{"compound": "SrMg2ZnF8", "space_group": "No. 65", "method": "r²SCAN", "C11 [GPa]": 189, "C12 [GPa]": 20.7, "C13 [GPa]": 87.3, "C22 [GPa]": 175, "C23 [GPa]": 34.4, "C33 [GPa]": 164}
{"compound": "MnFe3Si4", "space_group": "R3", "method": "r²SCAN", "C11 [GPa]": 373, "C12 [GPa]": 146, "C13 [GPa]": 124, "C33 [GPa]": 360, "C44 [GPa]": 114, "C14 [GPa]": -8.0}
{"compound": "V7Zn", "space_group": "R-3m", "method": "r²SCAN", "C11 [GPa]": 226, "C12 [GPa]": 94.9, "C13 [GPa]": 103, "C33 [GPa]": 170, "C44 [GPa]": 51.7, "C14 [GPa]": 0.9}
{"compound": "MgCu4ZnIn2", "space_group": "P4/mmm", "method": "r²SCAN", "C11 [GPa]": 179, "C12 [GPa]": 35.3, "C13 [GPa]": 92.2, "C33 [GPa]": 121, "C44 [GPa]": 71.1, "C66 [GPa]": 15.2}
{"compound": "TlScTe2", "space_group": "R-3m", "method": "r²SCAN+rVV10", "C11 [GPa]": 70.3, "C12 [GPa]": 19.8, "C13 [GPa]": 26.9, "C33 [GPa]": 65.6, "C44 [GPa]": 30.9, "C14 [GPa]": 12.7}
{"compound": "C15H13Br2MnN3", "space_group": "No. 2", "method": "r²SCAN+rVV10", "C24 [GPa]": 2.5, "C25 [GPa]": 0.3, "C26 [GPa]": -0.7, "C34 [GPa]": -0.9, "C35 [GPa]": 2.9, "C36 [GPa]": -0.6}
{"compound": "ZrCoNiIn", "space_group": "No. 216", "method": "r²SCAN", "C11 [GPa]": 224, "C12 [GPa]": 107, "C44 [GPa]": 100}
{"compound": "C10H12S4", "space_group": "No. 2", "method": "r²SCAN+rVV10", "C24 [GPa]": 3.0, "C25 [GPa]": 0.8, "C26 [GPa]": -2.3, "C34 [GPa]": -2.1, "C35 [GPa]": 2.3, "C36 [GPa]": -1.4}
{"compound": "Zr5Al2C3", "space_group": "No. 166", "method": "r²SCAN", "C11 [GPa]": 303, "C12 [GPa]": 70.9, "C13 [GPa]": 69.5, "C33 [GPa]": 254, "C44 [GPa]": 101, "C14 [GPa]": -0.3}
{"compound": "CaYCuTeSe2", "space_group": "No. 63", "method": "r²SCAN+rVV10", "remark": "elastically unstable", "C44 [GPa]": -1.5, "C55 [GPa]": 27.7, "C66 [GPa]": 28.0}
{"compound": "C14H12F2MnO6", "space_group": "No. 14", "method": "r²SCAN+rVV10", "C46 [GPa]": 1.2}
{"compound": "MnPt12Sn3", "space_group": "No. 123", "method": "r²SCAN", "C11 [GPa]": 301, "C12 [GPa]": 182, "C13 [GPa]": 184, "C33 [GPa]": 295, "C44 [GPa]": 80.5, "C66 [GPa]": 83.1}
{"compound": "MgMnV4O12", "space_group": "No. 5", "method": "r²SCAN+U", "C44 [GPa]": 20.4, "C55 [GPa]": 28.0, "C66 [GPa]": 21.7, "C15 [GPa]": 6.5, "C25 [GPa]": -2.6, "C35 [GPa]": -14.1}
{"compound": "Ca2VO4", "space_group": "No. 14", "method": "r²SCAN+U", "C11 [GPa]": 138, "C12 [GPa]": 45.5, "C13 [GPa]": 75.9, "C22 [GPa]": 209, "C23 [GPa]": 74.3, "C33 [GPa]": 170}
{"compound": "Sc3Mg3CuGe2", "space_group": "P-62m", "method": "r²SCAN", "C11 [GPa]": 147, "C12 [GPa]": 32.9, "C13 [GPa]": 56.4, "C33 [GPa]": 123, "C44 [GPa]": 78.2}
{"compound": "Ag4TeO5", "space_group": "No. 87", "method": "r²SCAN", "C16 [GPa]": 1.8}
{"compound": "Mg3TiZn8", "space_group": "No. 156", "method": "r²SCAN", "C11 [GPa]": 153, "C12 [GPa]": 54.3, "C13 [GPa]": 42.8, "C33 [GPa]": 161, "C44 [GPa]": 48.7, "C14 [GPa]": -3.9}
{"compound": "Sr3Cu4Zn2", "space_group": "No. 12", "method": "r²SCAN", "C46 [GPa]": 5.9}
{"compound": "Ca2ZnP2", "space_group": "No. 36", "method": "r²SCAN", "C11 [GPa]": 141, "C12 [GPa]": 37.1, "C13 [GPa]": 32.9, "C22 [GPa]": 100, "C23 [GPa]": 40.4, "C33 [GPa]": 78.1}
{"compound": "CsBaPS4", "space_group": "Pnma", "method": "r²SCAN+rVV10", "C11 [GPa]": 37.9, "C12 [GPa]": 10.7, "C13 [GPa]": 24.9, "C22 [GPa]": 56.9, "C23 [GPa]": 14.4, "C33 [GPa]": 39.5}
{"compound": "LiP", "space_group": "P21/c", "method": "r²SCAN", "C44 [GPa]": 30.6, "C55 [GPa]": 24.1, "C66 [GPa]": 33.4, "C15 [GPa]": 0.6, "C25 [GPa]": -2.9, "C35 [GPa]": 4.3}
{"compound": "LaCu2GeSi", "space_group": "I4mm", "method": "r²SCAN", "C11 [GPa]": 196, "C12 [GPa]": 48.6, "C13 [GPa]": 78.4, "C33 [GPa]": 163, "C44 [GPa]": 80.0, "C66 [GPa]": 60.0}
{"compound": "NiIrCuAl", "space_group": "No. 216", "method": "r²SCAN", "C11 [GPa]": 256, "C12 [GPa]": 198, "C44 [GPa]": 129}
{"compound": "ordered Mg0.5Cd0.5S", "space_group": "No. 8", "method": "r²SCAN", "C11 [GPa]": 96.6, "C12 [GPa]": 38.6, "C13 [GPa]": 44.6, "C22 [GPa]": 92.0, "C23 [GPa]": 49.9, "C33 [GPa]": 84.3}